DFT results

amorphous oxide with a metal composition of In:Ga:Zn = 2:3:1, Ga atom (bonded to 5 O at 1.86 to 2.33 Å), sample 4, generated by quenching, no defect introduced; LAK on r²SCAN geometries (remark: such values missed their lab check; a learned potential made the glass); ⁷¹Ga quadrupole coupling constant (C_Q) -9.4 MHz
a single Co adatom on Cu(100) with Pt in a quarter of its top layer; r²SCAN+rVV10 (remark: the added element's arrangement is assumed); distance to the closest Cu atom at the energetically most favorable site 2.41 Å; height above the topmost atom of the clean surface at the most stable adsorption site 1.61 Å; Bader charge at the most stable site 0.29 e; unsigned Hirshfeld spin moment of the adatom in its ground-state adsorption site 2.18 μB
wurtzite BeO (P63mc), Li on Be's site next to interstitial H, charge 0, Cs symmetry, local vibrational mode: the only one, mainly a stretch of O-H; HSE06 at r²SCAN's lattice (remark: rough, as the stretch pulls hard on its neighbours); harmonic wavenumber 3822 cm^-1
(111) surface of silicon with one Br atop every top-layer Si atom, etch step F(g) → F (on the site's own Si), with none of the surface's bonds parted (the first reaction of F• near the Si-Si back bond of (*Si)3SiBr), cell area 1.15 nm²; rev-vdW-DF2//r²SCAN+rVV10 (remark: r2SCAN+rVV10 missed its lab check on barriers; a barrierless path may exist; another bond may react more easily; its electronic state is in doubt; semilocal DFT tends to lower or remove radicals' barriers; the etchant has already bound at the start; the saddle covers only part of the step; the saddle may be that of another motion); reverse barrier 0.33 eV